DFT results

Task: estimate the DFT (r2SCAN) result for a C(O) center in rutile stannic oxide (charge state +2) (remark: such values missed their lab check, which had only other elements).
Answer: ΔEB(Sn 3d) w.r.t. perfect bulk (initial-state approx., 1 atom, 0.8 Å from defect center) 0.81 eV, ΔEB(Sn 3d) w.r.t. perfect bulk (initial-state approx., 1 atom, 3.1 Å from defect center) 0.88 eV, ΔEB(Sn 3d) w.r.t. perfect bulk (initial-state approx., 1 atom, 3.2 Å from defect center) 1.05 eV, ΔEB(Sn 3d) w.r.t. perfect bulk (initial-state approx., 1 atom, 3.5 Å from defect center) 0.88 eV and ΔEB(Sn 3d) w.r.t. perfect bulk (initial-state approx., 1 atom, 4.5 Å from defect center) 0.99 eV